Calculated properties

PW91 predicts that 3C-carborundum in F-43m (remark: doubtful: it includes the strain energy of another functional's geometry) has an energy per atom referenced to the P63mc structure of 0.46 meV atom⁻¹.
DFT-LDA predicts that stannic sulfide in I-42d has an energy per atom referenced to the P63mc structure of 154.6 meV atom⁻¹.
DFT (PBE) gives 9R-BaMnO3 in R-3m (remark: not the ground state; doubtful: it includes the strain energy of another functional's geometry) an energy per atom referenced to the P63mc structure of 2.61 meV atom⁻¹.
revPBE+D3(BJ) predicts that zinc-blende CdS in F-43m (remark: doubtful: it includes the strain energy of another functional's geometry) has an energy per atom referenced to the P63mc structure of 0.87 meV atom⁻¹.
PBE+D3(BJ) gives 15R-ZnS in R3m (remark: doubtful: it includes the strain energy of another functional's geometry) an energy per atom referenced to the P63mc structure of 0.45 meV atom⁻¹.
MS2 gives molybdenum mononitride in P6_3/mmc (remark: doubtful: it includes the strain energy of another functional's geometry) an energy per atom referenced to the P63mc structure of 16.84 meV atom⁻¹.
r2SCAN+D3(BJ) predicts that AuNdPb in P6_3/mmc (remark: doubtful: it includes the strain energy of another functional's geometry) has an energy per atom referenced to the P63mc structure of 58.87 meV atom⁻¹.
PET-OMat-S (machine-learned potential) predicts that zinc-blende tungsten mononitride has an energy per atom referenced to the P63mc structure of 370.0 meV atom⁻¹.
DFT-LDA predicts that beta-gallium monosulfide (started as P63/mmc) has an energy per atom referenced to the P63mc structure of 0.04 meV atom⁻¹.